Computed values

[r2SCAN+rVV10] HfZr3O (space group No. 146): formation energy = -1.25 eV atom⁻¹
[PBE0] ordered Ba0.875Sr0.125O2 (space group No. 121): formation energy = -1.93 eV atom⁻¹
[r2SCAN+U] orthorhombic YCoO3: formation energy = -2.59 eV atom⁻¹
[DFT (r2SCAN)] Zr3WN6 (space group No. 206): formation energy = -1.39 eV atom⁻¹
[r2SCAN+rVV10] Pt2CuSn4 (space group No. 166): formation energy = -0.38 eV atom⁻¹
[DFT (r2SCAN)] ZrNi4In (space group No. 216): formation energy = -0.38 eV atom⁻¹
[DFT (r2SCAN)] LaNi9Si2 (space group No. 141): formation energy = -0.43 eV atom⁻¹
[DFT (r2SCAN)] BaZnIn3 (space group No. 107): formation energy = -0.48 eV atom⁻¹
[r2SCAN+rVV10] Ni6Al2B (space group No. 225): formation energy = -0.45 eV atom⁻¹
[hybrid DFT (HSE06)] ordered Cd0.125Zn0.875Se (space group No. 216): formation energy = -0.85 eV atom⁻¹
[DFT (r2SCAN)] Nb5Ge3 (space group I4/mcm): formation energy = -0.54 eV atom⁻¹
[DFT (r2SCAN)] PtAu15 (space group No. 187): formation energy = 0.01 eV atom⁻¹
[DFT (r2SCAN)] Nb3Au (space group No. 223): formation energy = -0.13 eV atom⁻¹
[DFT (r2SCAN)] Hg2Cd3SeS4 (space group I-4m2): formation energy = -0.57 eV atom⁻¹
[DFT (r2SCAN)] Ti3Re2Au (space group No. 123): formation energy = -0.50 eV atom⁻¹
[r2SCANh] Sr3WO6 (space group No. 14), spin-restricted: formation energy = -2.98 eV atom⁻¹